DFT results

formula; case; functional; remark; gallium-69 contact hyperfine constant [MHz]; ⁶⁹Ga anisotropic hyperfine parameter b (A∥ = a + 2b) [MHz]
GaN; Si atom occupying a Ga lattice site neighboring a Mn atom occupying a Ga lattice site (Si(Ga)–Mn(Ga)), charge 0, spin 5/2, about Cs symmetry, nucleus: Ga with 4 N at 1.91 to 1.96 Å, 3.18 Å from the atom with the most spin; DD-PBE0 on HSE06 geometries; the isotropic part lacks core polarization; 8.88; 0.64